Task: estimate the DFT (r2SCAN) result for Pd_Li in ferroelectric LN.
Answer: Bader charge of the Pd atom in charge state +3 1.52 e, Bader charge of the Pd atom in charge state +1 1.07 e and Bader charge of the Pd atom in charge state -1 0.33 e